First-principles data

1. InGaP2 (space group P63mc), at 2 GPa: PBEsol cell volume per atom 20.6 Å^3/atom
2. Y2Bi2AsCl (space group P3m1): r²SCAN+D3(BJ) cell volume per atom 29.8 Å^3/atom
3. W3Mo2 (space group I4/mmm): vdW-DF calculated energy gap 0.00 eV
4. β-cristobalite SiO2 (space group Fd-3m), +3.6% axial strain along [001] at fixed cross-section: non-SCC DFTB (tight binding) strain energy 13.02 meV per atom, tension-positive uniaxial stress 7.053 GPa
5. SnCdSSe (space group Pmm2): LDA cell volume per atom 29.3 Å^3/atom
6. RuCoPtNi (space group Pmmm), on the lattice of FeCoPtNi: PBEsol net magnetic moment μ 0.53 Bohr magnetons per atom
7. ScIn2GaO6 (space group R3), (10-10)-plane biaxial strain: -1.5%: PBEsol unit cell dimension c 13.96 angstrom, calculated density 6.350 g/cm³, mean nearest-neighbour (NN) spacing 2.028 angstrom, min. Ga–1NN distance 1.946 angstrom, distance from Ga to its farthest first-shell neighbor 2.098 angstrom, strain component in the direction normal to (10-10) 1.466 %
8. W2MoReTe8 (space group Pm), (001)-plane biaxial strain: -1.6%: PBE+D3(BJ) distance from W to its farthest first-shell neighbor 2.845 angstrom, strain component in the direction normal to (001) 2.140 %
9. MgZnO2 (space group R3m), (10-10)-plane biaxial strain: -0.75%: rigid-ion Morse (force field) cell volume per atom 11.8 Å^3/atom
10. Li3AuMn2O4 (space group Fddd): PBE+U net magnetic moment μ 0.00 Bohr magnetons per atom
11. Hf2TaSe6, sheet, +1.6% biaxial strain in its plane: PBE vacuum work function 4.92 eV
12. BaPbZr2O6 (space group P4/mmm): PBE cell volume per atom 14.8 Å^3/atom